DFT results

MgSc2Se4 (space group P-42m); DFT-PBEsol; atomic volume 28.3 Å³/atom
Sc$_{3}$Zn$_{4}$SnSi (space group P$\bar{6}$); DFT-HSE06; theoretical VBM–CBM gap 0.00 eV
orthorhombic magnesium tin nitride, vanadium replacing tin, substitution level 1/8; DFT-PBEsol; energy of substitution -1.62 eV
ScTe4 (space group P4/mcc); OFR2; mean density of states in a window of roughly ±0.2 eV centred on E$_{F}$ 0.344 states/eV per atom
Zn4SSe2Te (space group R3m); r2SCAN+D3(BJ); theoretical smallest direct gap 0.942 eV
RbGaBr6 (space group P1), Te substituting for Br (site 3 of 6), 1 in 18; PET-OMat-S (machine-learned potential); energy of substitution 2.30 eV
Rh$_{2}$Pt (space group I4/mmm), (100) surface plane, film thickness 6.8 Å; WC; mean density of states in a window of roughly ±0.2 eV centred on E$_{F}$ 1.863 states/eV per atom
Mg$_{3}$Pb$_{4}$Se$_{7}$ (space group C2/m), neutral hydrogen interstitial (H$_{\mathrm{i}}$), 42-atom supercell, elemental reference states; DFT-HSE06 (remark: doubtful: it includes the strain energy of another functional's geometry); formation enthalpy 1.97 eV
BaMoF$_{6}$, (11$\bar{2}$0)-oriented film, approximately 11 Å thick, indexed in the ordered unit cell, with Cl on the outermost F sites; DFT-HSE06; E$_{vac}$ − E$_{VBM}$ 7.29 eV
Zr$_{6}$NiSi$_{5}$ (space group C2/m), pair in the close arrangement; SOGGA (remark: doubtful: it includes the strain energy of another functional's geometry); pairwise interaction energy ΔE$_{int}$ (positive = repulsive) 1.000 eV
MgB$_{4}$ (magnesium tetraboride) (space group Pnma), cadmium replacing boron (Cd$_{\mathrm{B}}$) (4-fold site), substitution level 1/32; DFT-r2SCAN; energy of substitution 5.70 eV
CaCuPtO$_{4}$ (space group Imma), fluorine replacing oxygen (F$_{\mathrm{O}}$) (4-fold site), substitution level 1/16; LC-ωPBE; net μ$_{spin}$ per cell 3 μ_B; largest local magnetic moment (spin contribution) 0.714 μ_B